Computed values

When ordered Ga$_{0.75}$Al$_{0.25}$P$_{0.25}$As$_{0.75}$ in R3m, rhombohedral (keeping the In$_{3}$AlPAs$_{3}$ lattice) is calculated with PET-OMAD-S (machine-learned potential), the min. optical phonon freq. at Γ (imag. as negative) is 51.29 cm⁻¹.

We ran DFT-r2SCAN on BeCu$_{2}$SiSe$_{4}$ in I$\bar{4}$2m, tetragonal and found that its min. optical phonon freq. at Γ (imag. as negative) is 84.81 cm⁻¹, its lattice thermal conductivity (κ$_{xx}$ + κ$_{yy}$ + κ$_{zz}$)/3 at room temperature is 8.210 W/m-K, its lattice thermal conductivity perpendicular to the c axis at room temperature is 8.778 W/m-K, its lattice thermal conductivity κ$_{L}$ along c at room temperature is 7.072 W/m-K and its lattice thermal conductivity (κ$_{xx}$ + κ$_{yy}$ + κ$_{zz}$)/3 at room temperature with one isotope per element is 8.358 W/m-K.

We ran DFT-HSE06 on NiAu$_{2}$CuSn$_{2}$ intermetallic in Immm, orthorhombic and found that its min. optical phonon freq. at Γ (imag. as negative) is 47.26 cm⁻¹.

We ran DFT-PBEsol on Mg$_{2}$LaPt$_{2}$ intermetallic in I4/mmm, tetragonal and found that its min. optical phonon freq. at Γ (imag. as negative) is 74.76 cm⁻¹, its phonon-induced electrical resistivity parallel to the basal plane at room temperature is 16.11 μΩ cm, its e-ph resistivity at room temperature (I ∥ c) is 10.94 μΩ cm, its electron-phonon coupling constant λ is 0.293 and its mean free path l$_{e}$ of conduction electrons at room temperature is 10.88 nm.

When ordered Ga$_{0.5}$Al$_{0.5}$P$_{0.75}$Sb$_{0.25}$ in R3m, rhombohedral (under +4.5% shear between [0001] and [1$\bar{1}$00]) is calculated with DFT-HSE06, the min. optical phonon freq. at Γ (imag. as negative) is 51.41 cm⁻¹.

When SrGaAlTe4 in P4/nbm is calculated with r²SCAN+D3(BJ), the min. optical phonon freq. at Γ (imag. as negative) is 42.82 cm⁻¹.

We ran HISS on Ti$_{3}$C$_{2}$V in P6$_{3}$/mmc, hexagonal and found that its min. optical phonon freq. at Γ (imag. as negative) is 38.16 cm⁻¹.

We ran r²SCAN+D4 on cesium rubidium calcium hydride (CsRbCaH$_{4}$) in I4mm, tetragonal (under +4.5% shear between [100] and [001]) and found that its min. optical phonon freq. at Γ (imag. as negative) is 54.62 cm⁻¹, its mean electronic dielectric constant ε$_{∞}$ is 2.928 and its orientationally averaged refractive index in the long-wavelength limit is 1.711.

We ran DFT-PBEsol on CeCoGe3 in I4mm (+1% uniaxial strain along [100]) and found that its min. optical phonon freq. at Γ (imag. as negative) is 107.6 cm⁻¹.

We ran rVV10 on Ga4Te3Se in P3m1 (at 6 GPa) and found that its min. optical phonon freq. at Γ (imag. as negative) is 30.95 cm⁻¹.

We ran DFT-PBEsol on CuK4O2RbSe in No. 123 and found that its min. optical phonon freq. at Γ (imag. as negative) is 56.24 cm⁻¹.

When NbGa$_{3}$ intermetallic in I4/mmm, tetragonal (+0.8% uniaxial deformation along [001]) is calculated with PET-OMat-S (machine-learned potential), the min. optical phonon freq. at Γ (imag. as negative) is 86.70 cm⁻¹.

When Ge3Si in Pmma (+3% biaxial strain in the (010) plane) is calculated with PET-MAD-S 1.6 (machine-learned potential), the min. optical phonon freq. at Γ (imag. as negative) is 70.46 cm⁻¹.

When NiAs-type magnesium selenide in P6$_{3}$/mmc, hexagonal (+0.75% biaxial strain parallel to (0001)) is calculated with DFT-PBEsol, the min. optical phonon freq. at Γ (imag. as negative) is 124.3 cm⁻¹, the lattice thermal conductivity (κ$_{xx}$ + κ$_{yy}$ + κ$_{zz}$)/3 at room temperature is 4.499 W/m-K, the lattice thermal conductivity perpendicular to the c axis at room temperature is 3.904 W/m-K, the lattice thermal conductivity κ$_{L}$ along c at room temperature is 5.689 W/m-K and the lattice thermal conductivity (κ$_{xx}$ + κ$_{yy}$ + κ$_{zz}$)/3 at room temperature with one isotope per element is 4.628 W/m-K.

When ordered In$_{0.6}$Al$_{0.4}$P$_{0.6}$As$_{0.4}$ in R3m, rhombohedral (under 3 GPa) is calculated with DFT-PBEsol, the min. optical phonon freq. at Γ (imag. as negative) is 33.56 cm⁻¹.

We ran DFT-HSE06 on BaMgPd$_{2}$Ag$_{2}$ intermetallic in P$\bar{3}$m1, trigonal and found that its min. optical phonon freq. at Γ (imag. as negative) is 27.28 cm⁻¹.

We ran DFT-PBEsol on MoIn$_{4}$ intermetallic in Im$\bar{3}$m, cubic and found that its min. optical phonon freq. at Γ (imag. as negative) is 32.37 cm⁻¹.

When Ga6AlAsSb6 in Imm2 (-0.5% uniaxial strain along [100]) is calculated with DFT-HSE06, the min. optical phonon freq. at Γ (imag. as negative) is 41.40 cm⁻¹.

We ran DFT-r2SCAN on AgZr$_{3}$ intermetallic in I4/mmm, tetragonal (keeping the MgZr$_{3}$ lattice) and found that its min. optical phonon freq. at Γ (imag. as negative) is 61.06 cm⁻¹.

We ran DFT-PBEsol on ZnMnSn intermetallic in P4/nmm, tetragonal (remark: not the ground state) and found that its min. optical phonon freq. at Γ (imag. as negative) is 86.76 cm⁻¹.

When MgY$_{2}$Ag intermetallic in P4/mmm, tetragonal is calculated with vdW-DF3-opt1, the min. optical phonon freq. at Γ (imag. as negative) is 87.85 cm⁻¹.

When Ca$_{4}$PCl$_{5}$ in C2/m, monoclinic (-1% uniaxial deformation along [100]) is calculated with DFT-r2SCAN, the min. optical phonon freq. at Γ (imag. as negative) is 59.73 cm⁻¹, the mean electronic dielectric constant ε$_{∞}$ is 3.321 and the orientationally averaged refractive index in the long-wavelength limit is 1.822.

We ran PET-MAD-S 1.6+D3(BJ) (machine-learned potential) on SiF4 in I-43m and found that its min. optical phonon freq. at Γ (imag. as negative) is 111.4 cm⁻¹.

We ran DFT-PBEsol on Mg3VO4 in P2/c (-3.6% biaxial strain in the (100) plane, other dimensions held) and found that its min. optical phonon freq. at Γ (imag. as negative) is 120.7 cm⁻¹.